Simulation summary

At the hybrid DFT (HSE06) level, a two-dimensional structure of SnTeS₄ shows an electron affinity of 4.89 eV.
At the HSEsol level, wurtzite magnesium sulphide(112̄0) surface (film thickness 18.1 Å) shows an electron affinity of 2.79 eV.